DFT results

Mn₂PtNi₅ (P4/mmm) by PBEsol => density of states within about 0.2 eV of the Fermi level 1.008 states/eV per atom, spin polarisation near the Fermi level 10.29 %, largest spin moment on one atom 3.127 μB
IrOS (Cmmm) by PBE+U => density of states within about 0.2 eV of the Fermi level 0.585 states/eV per atom
Ca₂ZrRuO₆ (C2/m) by PBE => density of states within about 0.2 eV of the Fermi level 0.309 states/eV per atom, spin polarisation near the Fermi level -99.87 %, largest spin moment on one atom 1.415 μB
alabandite (MnS), (001) in-plane biaxial strain of -2.4% by PBE (remark: not the ground state) => density of states within about 0.2 eV of the Fermi level 0.538 states/eV per atom, mean Fermi velocity 5.605 10⁵ m/s, spin polarisation near the Fermi level -9.07 %, largest spin moment on one atom 3.916 μB, energy relative to the unstrained cell 8.037 meV/atom, mean in-plane stress, positive in tension -3.796 GPa; vs experimental value: unstrained MnS (α, Fm-3m): ordered moment = 5 μB (for Mn, 4.2 K)
ZrHfC2 (Pmmn), on the lattice of ZrTiC2 by TPSS => density of states within about 0.2 eV of the Fermi level 0.137 states/eV per atom
MnFe₆Pt₂Pd (P4mm), -0.5% uniaxial deformation along [001] by PBEsol => density of states within about 0.2 eV of the Fermi level 0.885 states/eV per atom, spin polarisation near the Fermi level -12.15 %, largest spin moment on one atom 2.895 μB, energy relative to the unstrained cell 0.136 meV/atom, uniaxial stress, positive in tension -0.629 GPa
ordered Ta₀.₅Nb₀.₅P (P-6m2) by r2SCAN => density of states within about 0.2 eV of the Fermi level 0.164 states/eV per atom
PtPdNi₂Ge₄ (Pm), (001) in-plane biaxial strain of +2.4% by PBEsol => density of states within about 0.2 eV of the Fermi level 0.265 states/eV per atom, energy relative to the unstrained cell 10.91 meV/atom, mean in-plane stress, positive in tension 4.973 GPa
Ag₂AuIn (Fm-3m), in the unit cell of Pd₂AuIn by PBEsol => density of states within about 0.2 eV of the Fermi level 0.259 states/eV per atom, mean Fermi velocity 13.56 10⁵ m/s
Pd₃AgCuIn (P-6m2), at 2.5 GPa by vdW-DF => density of states within about 0.2 eV of the Fermi level 0.371 states/eV per atom
Na₂NBr (P-6m2) by rev-vdW-DF2 => density of states within about 0.2 eV of the Fermi level 0.298 states/eV per atom
FeCoNi2 (Pmma), +1.6% biaxial strain in the (001) plane by PBE => density of states within about 0.2 eV of the Fermi level 0.714 states/eV per atom, spin polarisation near the Fermi level -54.27 %, largest spin moment on one atom 2.754 μB
CdSnO₂ (P4/mmm) by revTPSS => density of states within about 0.2 eV of the Fermi level 0.122 states/eV per atom
ZrIn (Pm-3m) by AM05 => density of states within about 0.2 eV of the Fermi level 1.293 states/eV per atom, mean Fermi velocity 3.197 10⁵ m/s
TaSe₂ (P6₃/mmc), (0001) in-plane biaxial strain of +1.5% by optB88-vdW => density of states within about 0.2 eV of the Fermi level 0.903 states/eV per atom, energy relative to the unstrained cell 6.319 meV/atom, mean in-plane stress, positive in tension 2.769 GPa
Au4InBi (P-6m2), at 8 GPa by rSCAN => density of states within about 0.2 eV of the Fermi level 0.317 states/eV per atom
Ag₃Zn (Pm-3m) by rSCAN (remark: doubtful) => density of states within about 0.2 eV of the Fermi level 0.252 states/eV per atom
TiTaC₂ (P4/mmm), -1% uniaxial deformation along [100] by PBEsol => density of states within about 0.2 eV of the Fermi level 0.293 states/eV per atom, mean Fermi velocity 6.881 10⁵ m/s, energy relative to the unstrained cell 1.752 meV/atom, uniaxial stress, positive in tension -5.358 GPa
BaSrNb2O6 (P4/mmm), at 10 GPa by TPSS => density of states within about 0.2 eV of the Fermi level 0.239 states/eV per atom
L12 LuAl₃ by PBE+D3(BJ) (remark: doubtful) => density of states within about 0.2 eV of the Fermi level 0.344 states/eV per atom
Pd₂Si (P6₃/mmc), at 6 GPa by SCAN => density of states within about 0.2 eV of the Fermi level 0.417 states/eV per atom
GePb₅ (I-4m2), at 1 GPa by LDA => density of states within about 0.2 eV of the Fermi level 0.188 states/eV per atom
Nb (Im-3m), -1% biaxial strain in the (001) plane by WC => density of states within about 0.2 eV of the Fermi level 1.477 states/eV per atom, mean Fermi velocity 5.727 10⁵ m/s
CaHfRu₄Ge₄ (C2/m), [001]–[010] shear strain: +1.2% by PBEsol => density of states within about 0.2 eV of the Fermi level 0.536 states/eV per atom
AuNiZn₂ (Fm-3m) by PW91 => density of states within about 0.2 eV of the Fermi level 0.436 states/eV per atom, mean Fermi velocity 8.118 10⁵ m/s
CuI₂ (P4/mmm) by r2SCAN+D4 (remark: doubtful) => density of states within about 0.2 eV of the Fermi level 0.516 states/eV per atom
NiAs-type NiTe (P6₃/mmc) by PW91 => density of states within about 0.2 eV of the Fermi level 0.593 states/eV per atom, mean Fermi velocity 4.940 10⁵ m/s
ZrCd₂ (I4/mmm), (001) plane strained biaxially by +3%, remaining dimensions unchanged by revTPSS => density of states within about 0.2 eV of the Fermi level 0.689 states/eV per atom, mean Fermi velocity 5.016 10⁵ m/s
Ni₃Cu₃Sn₂ (Pm), at 9 GPa by revPBE => density of states within about 0.2 eV of the Fermi level 0.480 states/eV per atom
ordered Si₀.₅Ge₀.₅ (I-4m2) by PBE => density of states within about 0.2 eV of the Fermi level 0.374 states/eV per atom, mean Fermi velocity 13.05 10⁵ m/s
LaRu₃Si₂ (P6/mmm), +3% uniaxial deformation along [0001], cell otherwise fixed by r2SCAN+SOC (remark: doubtful: it relaxed to a cell whose proportions differ from the given one's by over 8%) => density of states within about 0.2 eV of the Fermi level 0.491 states/eV per atom, energy relative to the unstrained cell 13.52 meV/atom, uniaxial stress, positive in tension 7.533 GPa
ReSSe (R3m) by rev-vdW-DF2 => density of states within about 0.2 eV of the Fermi level 0.752 states/eV per atom, mean Fermi velocity 3.231 10⁵ m/s, shear modulus (Hill average) 26.08 GPa, Young's modulus (Hill average) 66.32 GPa, elastic constant C11 127.2 GPa, elastic constant C12 11.05 GPa